Calculated properties

rhombohedral PbSnSSe (space group R3m, no. 160), at p = 1.5 GPa by r2SCAN (remark: without LO-TO splitting) → ω$_{max}$(Γ) 234 cm-1
tetragonal CsPb$_{2}$F$_{5}$ (space group I4/mmm, no. 139), uniaxial strain ∥ [100]: -0.8% by PBEsol (remark: without LO-TO splitting) → ω$_{max}$(Γ) 310 cm-1
Cr3Si (space group Pm-3n), -2% biaxial strain in the (111) plane by PET-OMAD-S (machine-learned potential) (remark: without LO-TO splitting) → ω$_{max}$(Γ) 478 cm-1
orthorhombic ordered MgS$_{0.2}$Se$_{0.8}$ (space group Immm, no. 71), at p = 6 GPa by PBEsol (remark: without LO-TO splitting) → ω$_{max}$(Γ) 339 cm-1